Calculated properties

In3Ga3PAs5 (space group No. 146), Si incorporated on the In sublattice (Si_In) (site 3 of 3), 1 in every 12 substituted
functional: r²SCAN
remark: doubtful: it includes the strain energy of another functional's geometry
substitution energy: 0.96 eV

Ti3W3C5 (space group No. 8), Hf incorporated on the Ti sublattice (Hf_Ti) (site 1 of 2), 1 in every 9 substituted
functional: MACE-MPA-0 (machine-learned potential)
substitution energy: 0.05 eV